Calculated properties

crystal	case	theory	remark	result
4H-silicon carbide	Si-on-C antisite next to a vanadium-on-Si substitution, 4H polytype, charge +2, spin 1/2, on the hexagonal site of C and the hexagonal site of Si, about Cs symmetry, nucleus: Si with 4 C at 1.86 to 1.93 Å and 1 V at 2.64 Å, 2.64 Å from the atom with the most spin	HSE	-	site spin magnetisation (Voronoi-cell integration) 0.013 electrons; spin-up minus spin-down s occupation in the atom's PAW sphere 0.001 electrons; site-projected net spin of p character (PAW sphere) -0.003 electrons; d-orbital spin population in the atom's PAW sphere 0.006 electrons
aqueous equilibrium [Sc(H2O)7]³⁺ + Br⁻ ⇌ [ScBr(H2O)5]²⁺ + 2 H2O	-	DLPNO-CCSD(T)/CBS//B3LYP-D4 plus ωB97M-V/SMD solvation with no outer waters	the same calculation in ωB97M-V/SMD missed its lab check; the method's mean absolute error on like measurements is 9.5 log units	decadic logarithm of the complexation constant at 25 °C 7.4